DFT results

## Ba$_{2}$SrCaSb$_{2}$ (P$\bar{4}$m2)
DFT (r2SCAN) results
formation energy: -0.98 eV per atom

## Ba$_{2}$BiInS$_{5}$ (Cmc2$_{1}$)
GAM results
formation energy: -1.09 eV per atom

## YCuSe$_{2}$ (R$\bar{3}$m)
DFT (LDA) results
formation energy: -1.04 eV per atom

## BaLaCuS2Te (Cmcm)
PET-MAD-S 1.6 (machine-learned potential) results
formation energy: -1.85 eV per atom

## VCu3 (Fm-3m)
SevenNet-l3i5 (machine-learned potential) results
formation energy: 0.17 eV per atom

## Pb3Hg3SeTe5 (Pmm2)
DFT (r2SCAN) results
formation energy: -0.22 eV per atom

## ordered In$_{0.75}$Ga$_{0.25}$P (R$\bar{3}$m)
DFT-PBEsol results
formation energy: -0.03 eV per atom

## Cs$_{2}$TlTaSe$_{4}$ (I$\bar{4}$2m)
rev-vdW-DF2 results
formation energy: -0.99 eV per atom

## ordered Sn$_{0.25}$Ge$_{0.75}$S (P3m1)
PET-OMat-S (machine-learned potential) results
remark: doubtful: it includes the strain energy of another functional's geometry
formation energy: -0.25 eV per atom

## InY$_{4}$Zn$_{2}$Al (R$\bar{3}$m)
SG4 results
formation energy: -0.43 eV per atom

## In$_{2}$Ga$_{2}$AlAs$_{2}$P$_{3}$ (Cm)
DFT (r2SCAN) results
formation energy: -0.48 eV per atom

## Mg$_{2}$AgGaTe$_{4}$ (I$\bar{4}$2m)
hybrid DFT (HSE06) results
formation energy: -0.71 eV per atom